Calculations on monoclinic GaIn<sub>2</sub>PAs<sub>2</sub> (Cm, #8) (+0.5% strain applied along the [001] axis) with MACE-MPA-0 (machine-learned potential) yield a strain energy E<sub>s</sub> of 0.152 meV/atom and an axial stress under uniaxial loading (tensile positive) of 0.361 GPa.